Simulation summary

PBEsol run on Ti2HfScSb2(100) surface (I4mm, no. 107), film thickness 7.9 Å finished: vacuum work function = 3.95 eV
HSE06 run on RhZrAs(10-10) surface (P-62m, no. 189), film thickness 17.2 Å (remark: doubtful: the cell's symmetry or starting geometry may have kept it from a lower structure) finished: vacuum work function = 3.50 eV